We ran r²SCAN on Ir₄Ge₃ in Pnma and found that its ΔEf is -0.06 eV per atom.
When Y₄CoSi₂ in C2 is calculated with r²SCAN, the ΔEf is -0.45 eV per atom.
We ran r²SCAN+rVV10 on V₃AlBi in R3m and found that its ΔEf is -0.18 eV per atom.
We ran r²SCAN on Rb₂SrBeH₆ in P2₁ and found that its ΔEf is -0.42 eV per atom.
When AlC3N5 in P21/c is calculated with r²SCAN+rVV10, the ΔEf is -0.31 eV per atom.
When Mn₂GeC in P6₃/mmc is calculated with r²SCAN, the ΔEf is -0.07 eV per atom.
We ran r²SCAN on CaNF in C2/m and found that its ΔEf is -2.42 eV per atom.
When lithium antimonate (LiSbO₃) in Pnna is calculated with r²SCAN, the ΔEf is -1.85 eV per atom.
When La₄CuMn₃P₃O₄Te in P4/nmm is calculated with r²SCAN, the ΔEf is -2.21 eV per atom.
We ran r²SCAN+rVV10 on PtMoO5 in P21 and found that its ΔEf is -1.45 eV per atom.
When Mg3(PO4)2 in Cmce is calculated with r²SCAN, the ΔEf is -2.80 eV per atom. Measurements on Mg3(PO4)2 (P21/c) find a formation enthalpy of -3790 kJ/mol.
When MgCoTe₃ in P4/mmm is calculated with r²SCAN+rVV10, the ΔEf is -0.17 eV per atom.
We ran r²SCAN on Mg₂Al₄ZrSiN₈ in P1 and found that its ΔEf is -1.47 eV per atom.
When W₄Cr in R3̄m is calculated with r²SCAN, the ΔEf is 0.11 eV per atom.
When ZnSi₂O₅ in Cmme is calculated with r²SCAN+rVV10, the ΔEf is -2.67 eV per atom.
When Y3CuO5 in P21/m (no spin) is calculated with r²SCAN, the ΔEf is -3.24 eV per atom.
When potassium telluride (K₂Te) in Fddd is calculated with r²SCAN, the ΔEf is -1.08 eV per atom.
When NiTiMoO₆ in P2/c is calculated with r²SCAN+U, the ΔEf is -2.26 eV per atom.
We ran r²SCAN+U on vanadium(II) phosphate (V₃(PO₄)₂) in C2/m and found that its ΔEf is -2.45 eV per atom.
When Ge₅Si₃O₁₆ in P3₁21 is calculated with r²SCAN, the ΔEf is -2.22 eV per atom.
When Cm in P63/mmc is calculated with r²SCAN, the ΔEf is 0.00 eV per atom.
When Al₂SnO₅ in P1̄ is calculated with r²SCAN+rVV10, the ΔEf is -2.74 eV per atom.
We ran r²SCAN on Sc₆Ir₂B in P4/mmm and found that its ΔEf is -0.67 eV per atom.
We ran r²SCAN on Ba2ZnUO6 in Fm-3m and found that its ΔEf is -3.02 eV per atom.
When Bi₆Po₂Te₄Se₃ in C2/m is calculated with rev-vdW-DF2, the ΔEf is -0.28 eV per atom.
When NiFe2O4 in Imma is calculated with r²SCAN+U, the ΔEf is -1.56 eV per atom. Measurements on NiFe2O4 (trevorite, Fd-3m) find a formation enthalpy of -1070.5 kJ/mol (298 K).
When TaCO₄ in Cmmm is calculated with r²SCAN+rVV10, the ΔEf is -2.17 eV per atom.
We ran r²SCAN+rVV10 on Si₃S₄ in C2 and found that its ΔEf is -0.61 eV per atom.
When KGaSe2 in C2/c is calculated with r²SCAN+rVV10, the ΔEf is -1.08 eV per atom.
We ran r²SCAN+rVV10 on IrWSe₅ in P2₁ and found that its ΔEf is -0.36 eV per atom.
When Ba₂O(O₂) in P4/nmm is calculated with r²SCAN, the ΔEf is -2.34 eV per atom.
We ran r²SCAN on YTi₃N₅ in Cmcm and found that its ΔEf is -1.77 eV per atom.